DFT results

| Formula | Space group | Case | Method | Average volume per atom [Å^3/atom] |
|---|---|---|---|---|
| ordered AlAs₀.₇₅Sb₀.₂₅ | R3m, no. 160 | -2% uniaxial strain along [0001] | N12 | 24 |